Q: What does r2SCAN give for rhombohedral MoV2TiO6 (space group R3, #146) (-2.4% isotropic strain within the (11-20) plane) (remark: doubtful: the cells may be in different spin or electronic states, so their differences needn't come from the stated change)?
A: The mean distance to the nearest neighbour is 1.952 Å, the shortest distance from Ti to its first shell of neighbours is 1.881 Å and the longest distance from Ti to its first shell of neighbours is 2.077 Å.

Q: What does rVV10 give for InGa3Te3S (space group P3m1) (-2% biaxial strain in the (0001) plane)?
A: The volume is 29.8 Å³ per atom.

Task: estimate the LDA result for monoclinic ordered Sc3Al0.5Ga0.5Si2 (space group C2/m, #12) (-0.8% isotropic strain within the (001) plane).
Answer: density of states within about 0.4 eV of the Fermi level 0.571 states/eV per atom

Task: estimate the PBEsol result for Sr2HfS4 (space group Pbam).
Answer: transverse speed of sound in a polycrystal 2.566 km/s and elastic Debye temperature 294.4 K

Task: estimate the HSE06 result for monoclinic VNbB8 (space group C2/m, #12).
Answer: density of states within about 0.2 eV of the Fermi level 0.255 states/eV per atom

Task: estimate the r2SCAN result for rhombohedral MoVF6 (space group R-3, #148) (+2.25% [11-20] uniaxial strain, lateral dimensions fixed).
Answer: lowest optical phonon at the zone centre (negative if imaginary) 118.8 cm⁻¹

Q: What does PBEsol give for orthorhombic NiIrGeSi (space group Pmn21, #31)?
A: The lowest optical phonon at the zone centre (negative if imaginary) is 89.27 cm⁻¹, the electron-phonon coupling constant λ is 0.413 and the electrons' mean free path at 300 K is 5.420 nm.

Task: estimate the rVV10 result for rhombohedral Bi2BaO4 (space group R-3m, #166).
Answer: elastic constant C13 34.99 GPa, elastic constant C33 71.83 GPa, elastic constant C44 11.46 GPa and Poisson's ratio (Hill average) 0.402